DFT results

YSi<sub>2</sub>(10-11) (P6/mmm) on TaO<sub>2</sub>(100) (P4<sub>2</sub>/mnm) by r2SCAN+rVV10 -> work of separation (WoS) 1.14 J/m^2, shortest nearest-neighbor distance across the interface 1.68 Å, Φ(YSi<sub>2</sub>) − Φ(TaO<sub>2</sub>) -0.246 eV
WHfC<sub>2</sub> in P6<sub>3</sub>/mmc by r2SCAN -> shear modulus μ 224 GPa, Young's modulus 546 GPa
Cu(100) (Fm-3m) on KTaO<sub>3</sub>(100) (Pm-3m) by r2SCAN+rVV10 -> shortest nearest-neighbor distance across the interface 2.01 Å, interface dipole potential step ΔV 2.47 eV
TaGaZn<sub>2</sub>N<sub>4</sub> in Pmn2<sub>1</sub> by DD-RSH-CAM with spin-orbit coupling -> calculated DD-RSH-CAM minimum direct gap minus fundamental gap 0.14 eV
Sr<sub>4</sub>As<sub>2</sub>O(001) (I4/mmm) contacted by In(110) (I4/mmm) by r2SCAN+rVV10 with HSE06 band edges (remark: this method failed a lab check: a barrier's change between two metals on one substrate) -> n-type Schottky barrier height 0.587 eV, p-type Schottky barrier height 1.16 eV
WTeO6 in R-3 by DD-RSH-CAM with spin-orbit coupling -> calculated energy band gap 4.25 eV
SrZrO<sub>3</sub>(010) (Pnma) contacted by Mo<sub>2</sub>N(001) (I4<sub>1</sub>/amd) by r2SCAN+rVV10 with HSE06 band edges (remark: this method failed a lab check: a barrier's change between two metals on one substrate) -> n-type Schottky barrier height 1.43 eV, p-type Schottky barrier height 3.87 eV
ZnSbP in P4<sub>1</sub> by r2SCAN -> lattice mismatch strain on Si(001) (best symmetry-preserving match) 1.3 %, minimum matching area on Si(001) within 2% lattice mismatch 30 Å², in-plane strain for the best simple symmetry-conserving match to the silicon (001) substrate 1.3 %, in-plane strain for the best simple epitaxial match to the silicon (001) substrate 1.3 %
LaOCl(001) (P4/nmm) on Bi<sub>2</sub>OS<sub>2</sub>(001) (P4/nmm) by r2SCAN+rVV10 -> work of separation (WoS) 0.435 J/m^2, shortest nearest-neighbor distance across the interface 3.19 Å, interface dipole potential step ΔV 0.131 eV
P63/mmc TaS2(0001) on P63/mmc Zn(0001) by r2SCAN+rVV10 -> work of separation (WoS) 0.845 J/m^2, shortest nearest-neighbor distance across the interface 2.45 Å, Φ(TaS<sub>2</sub>) − Φ(Zn) 1.88 eV
Re<sub>3</sub>Ta<sub>3</sub>Si<sub>2</sub>B in P-62m by r2SCAN -> net magnetic moment μ 0.00 μ_B/atom
ZnWO<sub>4</sub>(110) (P2/c)/La<sub>2</sub>SiO<sub>5</sub>(10-1) (P2<sub>1</sub>/c) heterojunction by r2SCAN+rVV10 with HSE06 band edges -> valence band lineup (ZnWO<sub>4</sub> measured from La<sub>2</sub>SiO<sub>5</sub>) -0.779 eV, conduction band lineup (ZnWO<sub>4</sub> measured from La<sub>2</sub>SiO<sub>5</sub>) -2.67 eV
R32 Ni3S2(10-11) on F-43m BN(100) by r2SCAN+rVV10 (remark: this method failed a lab check: work of separation) -> work of separation (WoS) 1.25 J/m^2
Cmcm InVO4(010) on P63/mmc WS2(0001) by r2SCAN+rVV10 -> work of separation (WoS) 0.255 J/m^2, shortest nearest-neighbor distance across the interface 3.01 Å, interface dipole potential step ΔV 0.232 eV
GaSb(110) (F-43m)/BaPdS<sub>2</sub>(110) (Cmcm) heterojunction, coincidence cell 2 by r2SCAN+rVV10 with HSE06 band edges -> valence band lineup (GaSb measured from BaPdS<sub>2</sub>) 0.881 eV, conduction band lineup (GaSb measured from BaPdS<sub>2</sub>) 0.294 eV
TeO<sub>2</sub>(101) (P4<sub>1</sub>2<sub>1</sub>2)/MgSb<sub>2</sub>O<sub>6</sub>(100) (P4<sub>2</sub>/mnm) heterojunction by r2SCAN+rVV10 with HSE06 band edges -> valence band lineup (TeO<sub>2</sub> measured from MgSb<sub>2</sub>O<sub>6</sub>) 1.78 eV, conduction band lineup (TeO<sub>2</sub> measured from MgSb<sub>2</sub>O<sub>6</sub>) 2.63 eV
F-43m AlP(110) on Pnma NdGaO3(001), fit 2 by r2SCAN+rVV10 -> work of separation (WoS) 2.03 J/m^2, shortest nearest-neighbor distance across the interface 1.80 Å, interface dipole potential step ΔV 1.75 eV
PbF<sub>2</sub>(111) (Fm-3m)/CdSe(10-10) (P6<sub>3</sub>mc) heterojunction by r2SCAN+rVV10 with HSE06 band edges -> valence band lineup (PbF<sub>2</sub> measured from CdSe) -1.74 eV, conduction band lineup (PbF<sub>2</sub> measured from CdSe) 2.23 eV
Sn<sub>3</sub>Zn<sub>3</sub>CdHg<sub>4</sub>PbO<sub>16</sub> in P2 by r2SCAN -> volumetric mass density 8.42 g/cm³, atomization energy per atom 3.53 eV per atom
amorphous AlO<sub>1.09</sub>N<sub>0.27</sub>–GaN interface by dielectric-dependent PBE0 (remark: a learned potential made the glass) -> calculated band gap of the dielectric 5.92 eV
Cd16O3S13 in P-4m2 by r2SCAN+rVV10 -> mean atomic volume 22.9 A^3/atom
RuAl(110) (Pm-3m) on Ag<sub>3</sub>AsSe<sub>3</sub>(11-20) (R3c) by r2SCAN+rVV10 (remark: this method failed a lab check: work of separation) -> work of separation (WoS) 2.05 J/m^2
Cd<sub>4</sub>Pb<sub>3</sub>Te<sub>5</sub>F<sub>4</sub> in P-4m2 by r2SCAN+rVV10 -> net magnetic moment μ 0.00 μ_B/atom
Au(111) (Fm-3m) on Ag<sub>3</sub>Sn(100) (Pmmn), coincidence cell 3 by r2SCAN+rVV10 -> work of separation (WoS) 2.04 J/m^2, shortest nearest-neighbor distance across the interface 2.67 Å, Φ(Au) − Φ(Ag<sub>3</sub>Sn) 0.720 eV
BeKAs in P6<sub>3</sub>/mmc by r2SCAN -> bulk modulus B 43 GPa
P63mc ZnO(10-10) on Pnma YScO3(110) by r2SCAN+rVV10 -> work of separation (WoS) 1.53 J/m^2, shortest nearest-neighbor distance across the interface 1.97 Å, interface dipole potential step ΔV 0.706 eV
R-3m CdCl2(0001) on P4mm PbTiO3(100) by r2SCAN+rVV10 with HSE06 band edges -> valence band lineup (CdCl<sub>2</sub> measured from PbTiO<sub>3</sub>) -2.83 eV, conduction band lineup (CdCl<sub>2</sub> measured from PbTiO<sub>3</sub>) -0.829 eV
Ni3Si on Ge(001) by r2SCAN -> interfacial energy 1.03 J/m^2
Sb(0001) (R-3m) on CaI<sub>2</sub>(0001) (P-3m1) by r2SCAN+rVV10 -> shortest nearest-neighbor distance across the interface 4.20 Å, interface dipole potential step ΔV 0.284 eV
Pbcn Mo2C(010) on R-3c GaF3(01-12) by r2SCAN+rVV10 (remark: this method failed a lab check: work of separation) -> work of separation (WoS) 1.66 J/m^2
SnPa<sub>2</sub>O<sub>2</sub> in I4/mmm by r2SCAN -> mean atomic volume 19.2 A^3/atom
junction between Hg<sub>x</sub>Zn<sub>1−x</sub>Se (x = 0.5) and In<sub>x</sub>Al<sub>1−x</sub>P (x = 0.6875) on InP(110) by HSE06 + spin-orbit coupling (remark: this method failed a lab check: barrier for electrons) -> conduction band lineup (In<sub>0.6875</sub>Al<sub>0.3125</sub>P measured from Hg<sub>0.5</sub>Zn<sub>0.5</sub>Se) 0.861 eV